Formula  Symmetry  Case  lab value  Method  Remark  Result
zincblende InP  F-43m  uniaxial [001] strain of -2.25%, laterally clamped  unstrained InP (F-43m): hole mass = 0.64 m_e (weighted average)  PBEsol  -  hole eff. mass (directional harmonic avg.) 0.120 m0; strain-induced change in total energy 3.905 meV per atom; uniaxial stress σ (positive in tension) -2.177 GPa
rhombohedral ordered AlP0.25As0.75  R3m  -  -  PBE+D3  -  hole eff. mass (directional harmonic avg.) 0.269 m0
Li2Se  Fm-3m  on the lattice of Li2S  -  LDA  -  hole eff. mass (directional harmonic avg.) 0.507 m0
trigonal ScInYN3  P3m1  -  -  PBE  doubtful  hole eff. mass (directional harmonic avg.) 0.431 m0
tetragonal ordered AlAs0.5Sb0.5  P-4m2  -  -  PBEsol  -  hole eff. mass (directional harmonic avg.) 0.185 m0; Voigt–Reuss–Hill shear modulus 33.56 GPa; VRH-averaged elastic modulus E 85.23 GPa; c11 113.0 GPa; c12 25.98 GPa
NaInO2  R-3m  -2.25% uniaxial strain along [0001], other dimensions held  -  GLLB-SC  doubtful  hole eff. mass (directional harmonic avg.) 1.788 m0
trigonal InB2N2P  P3m1  -  -  r2SCAN  -  hole eff. mass (directional harmonic avg.) 0.320 m0
Rb2HgO2  I4/mmm  -  -  PBEsol  -  hole eff. mass (directional harmonic avg.) 2.117 m0
delafossite ScCuO2  R-3m  -  -  PBE  doubtful  hole eff. mass (directional harmonic avg.) 0.972 m0
orthorhombic Al3P2As  Imm2  -  -  TPSS  -  hole eff. mass (directional harmonic avg.) 0.366 m0
tetragonal TiSi3C4  P-4m2  ε_biax = +2% in the (001) plane, all other strains zero  -  PBEsol  -  hole eff. mass (directional harmonic avg.) 0.666 m0; strain-induced change in total energy 12.01 meV per atom; average of the two in-plane principal stresses (tension taken as positive) 8.717 GPa
B1 CsH  -  -  -  r2SCAN+D3(BJ)  -  hole eff. mass (directional harmonic avg.) 0.727 m0
Ga2AlSbAs2  I-4m2  -  -  PBEsol  doubtful: the gap is so narrow that the bands may be inverted  hole eff. mass (directional harmonic avg.) 0.068 m0
CuAu-ordered In0.5Ga0.5P  -  -1% biaxial strain parallel to (001)  -  AM05  -  hole eff. mass (directional harmonic avg.) 0.172 m0; strain-induced change in total energy 1.647 meV per atom; average of the two in-plane principal stresses (tension taken as positive) -1.145 GPa
tetragonal KNaTe  P4/nmm  -  -  PBEsol  doubtful  hole eff. mass (directional harmonic avg.) 0.669 m0
antifluorite Rb2Se  Fm-3m  -2.25% biaxial strain parallel to (001)  -  revTPSS  doubtful  hole eff. mass (directional harmonic avg.) 2.476 m0